* Ge [P63/mmc], Te on Ge's site at the I3 (T2) stacking fault on (0001), charge 0: r2SCAN (VASP) (remark: the charge may not stay on the guest) Q_Bader(Te), site nearest the fault plane -0.2 e, d_min(Te–Ge) at the site closest to the fault plane 2.740 Å, distance of the Te atom from its nominal position when occupying the site nearest the fault plane 0.03 Å, Bader charge on Te in the bulk-like region far from the fault -0.2 e, minimum Te–Ge distance far from the fault plane 2.734 Å, off-site shift Δr(Te) at a site remote from the fault 0.03 Å
* gas-phase dissociative ionization e⁻ + GaMe(NEt2) → Ga(NEt2) + CH3⁺ + 2 e⁻: PBE0-D3(BJ)//ωB97X-D3(BJ) (remark: not checked against measurements) thermodynamic energy threshold E_thr at 0 K 11.11 eV
* low-density a-InGaZnO4 (ρ = 5.53 g/cm³), O atom (neighbours Ga at 1.86 Å (which has 4 O), Zn at 1.94 Å (4 O), In at 2.32 Å (6 O), In at 2.40 Å (6 O)), defect-free quenched configuration #4: LAK ΔSCF on r2SCAN geometries (remark: not checked against measurements; a learned potential made the glass) O 1s XPS binding energy shift vs. the mean over O atoms in the defect-free film -0.01 eV
* Pt [Fm-3m], Cl_i center, ground-state configuration, Cl adjacent to 4 Pt: r²SCAN (remark: run without spin, though r2SCAN would give the crystal moments; rough, from a coarse k-mesh) defect relaxation volume 25.7 Å^3
* anatase cell of 8 TiO2 units in which gadolinium replaces 2 of the titanium atoms and 1 oxygen atom is missing, space group P1, fully optimized lattice, most stable atomic arrangement found, axes referred to ideal anatase with a ≤ b: GGA-PBEsol (remark: the same calculation in r2SCAN+rVV10 missed its lab check; the anatase cell is probably only metastable; the anatase cell is partly reconstructed) a-axis soft-mode frequency 182 cm^-1, frequency of the soft mode polarized along b 120 cm^-1, soft-mode frequency along the c axis 72 cm^-1, relative weight of the soft mode in the phonon part of the permittivity (E ∥ a) 0.17, relative contribution of the soft mode to the lattice dielectric constant along b 0.12, proportion of the ionic dielectric response along c arising from the soft phonon 0.12
* decomposition of adsorbed Hf(NH2)Cl3 to adsorbed HfCl3 and adsorbed NH2 on Hf/N-terminated HfN(100): harmonic transition-state theory on r2SCAN+rVV10//rev-vdW-DF2 (remark: the same calculation in rev-vdW-DF2 missed its lab check on barriers; the program warned about an electronic state) log10 k_f(200 °C) in s⁻¹ -4.0, log10 k_f(300 °C) in s⁻¹ -1.0, log10 k_f(400 °C) in s⁻¹ 1.1, log10(k_rev/s⁻¹) at 300 °C, per site at unit coverages 10.1
* amorphous indium-gallium oxide (1:5 In:Ga), Ga atom (neighbours O at 1.84, 1.88 and 1.88 Å; nearest metal Ga at 2.80 Å; 1.82 Å from the defect) with the most spin in its sphere at an O vacancy (charge +1; the missing O was bonded to 1 In and 2 Ga; nearest metals Ga at 1.8 Å, Ga at 2.0 Å, In at 2.1 Å, Ga at 3.6 Å and Ga at 3.6 Å): HSE06 on r2SCAN geometries (remark: a learned potential made the glass; this form is never the stable one in HSE06) local s spin magnetization inside the PAW sphere 0.096 electrons, p-electron spin moment of the atom within its PAW sphere 0.100 electrons, local d spin magnetization in the PAW sphere 0.008 electrons
* a-Al2O3 (7.2 OH/nm²), reaction [C6H5O]* + MoCl5 → Cl* + [C6H5O]MoCl4 at a full inhibitor layer of phenol (bound by phenol + OH* → C6H5O* + H2O; 3.6 per nm²), less one molecule per cell,, surface cell area 1.11 nm², p = 10 Pa: transition-state theory on HSE06-D3(BJ)//r2SCAN+rVV10 (remark: not checked against measurements; from a constrained structure, not a true saddle; one patch of a glass that a learned potential made; the products lie above the transition state; the slab has a lower form; with estimated vibrations) Arrhenius activation energy referenced to the adsorbed state at 400 °C 1.20 eV, log10 of the rate constant from the adsorbed state in s⁻¹ at 400 °C 4.2, log10 of the reaction probability per surface collision at 400 °C -2.2
* C dangling bond with three Si neighbors and an added F atom near the 4H-SiC(0001)/Al2O3 interface, 1.0 Å into the 4H-SiC from its (000-1) carbon-face interface with Al2O3 (interface 2): r²SCAN (remark: one site in one model; a lower structure may be missing; the passivant doesn't stay bonded at the defect; the defect moves or rebonds away from this site; the same calculation in HSE06 missed its lab check) 0/-1 CTL referenced to the 4H-SiC VBM 0.32 eV, -1/-2 CTL referenced to the 4H-SiC VBM 0.64 eV
* a free-standing (011) film of 8 cation layers cut from polar orthorhombic (Pca21) Hf0.5Zr0.5O2, polar axis c, Hf and Zr in alternate planes, with 3 H2O taken up on each face per 37 Å² cell: r2SCAN on r2SCAN+rVV10 geometries (remark: not checked against measurements; sensitive to the arrangement of H) electron potential energy in vacuum outside the positive polar surface minus that outside the negative one -2.30 eV
* initially bare Ir(111), after adsorbing 5.2 N per nm², reaction N(g) → N(surface), 0.76 nm² cell: RPBE//r2SCAN+rVV10 (remark: r2SCAN+rVV10 missed its lab check) avg. reaction energy, zero to current coverage -4.76 eV
* AlNi [Pm-3m], Ru_Al center: RPBE on r2SCAN geometries (remark: not checked against measurements) solution energy of Ru relative to bulk Ru and bulk Al 1.99 eV
* reaction Rh(Me-amd)(CO)2(g) + NH3(g) → Rh(s) + 3 HCN(g) + 2 CO(g) + 5/2 H2(g) + CH4(g), Me-amd: N,N'-dimethylacetamidinate: RPBE//rev-vdW-DF2 (remark: this method missed its lab check, putting depositions too far uphill) ZPE-uncorrected reaction energy (electronic energies only) 5.22 eV, Gibbs reaction energy at 200 °C, all gases at 1 bar each 0.04 eV, Gibbs reaction energy at 300 °C, all gases at 1 bar each -0.85 eV, Gibbs reaction energy at 400 °C, all gases at 1 bar each -1.74 eV
* aqueous conversion of [RuF2(H2O)4]²⁺ (octahedral, triplet) to [RuF2(H2O)4]²⁺ (octahedral, singlet): LC-ωPBE-D3(BJ)/SMD//B3LYP-D4 with no outer waters (remark: not checked against measurements) standard-state Gibbs free energy change (25 °C) 106.1 kJ mol⁻¹
* α-cristobalite SiO2(101) with 4.9 single silanols per nm², C atom (in C6H19HfInN3O2; bonded to 3 H and N; 1.3 Å above the adsorbate-free surface's top heavy atom) of the adsorbed product of the step In-O-H* + Hf(NMe2)4 → In-O-Hf(NMe2)3* + HNMe2 (earlier: InMe3 binds at O-H and loses Me as CH4, then H2O replaces the grafted group's Me with OH, releasing CH4 (twice)), coverage 0.61 per nm²: PBEsol ΔSCF on r2SCAN+rVV10 geometries (remark: not checked against measurements; the product may have lower forms) C 1s binding energy shift relative to C bonded to 3 H and one N in gas-phase TDMAH -0.13 eV
* the gas-phase reaction SnCl3(OH) → SnCl3 + OH: a collision-limit estimate on ωB97M(2)//PBE0-D3(BJ) (remark: not checked against measurements) upper limit of log10 k∞ (k∞ in s⁻¹) at 200 °C -22.9, upper limit of log10 k∞ (k∞ in s⁻¹) at 300 °C -15.9, upper limit of log10 k∞ (k∞ in s⁻¹) at 400 °C -11.0